## 3-fold coordinated VO with a neighboring Al atom in HfO₂ for Δμ(O) = −2.1 eV
Our DFT code (r2SCAN, Freysoldt) results
depth of the first electron: 1.10 eV
relaxation energy of the first electron: 1.06 eV
optical depth of the first electron: 2.16 eV
binding energy: 1.21 eV

## 3-fold coordinated VO with a neighboring Sc atom in ZrO₂ for Δμ(O) = −4 eV
VASP (PBEsol, Makov-Payne) results
depth of the first electron: 0.700 eV
optical depth of the first electron: 1.59 eV
correlation energy U: 0.490 eV
binding energy: 0.801 eV

## four-coordinate vacancy with two Sc neighbors in Y₂O₃ at a relative chemical potential Δμ(O) of −2 eV
Our DFT code (r2SCAN, Freysoldt) results
depth of the first electron: 2.00 eV
correlation energy U: 0.843 eV
binding energy: 0.724 eV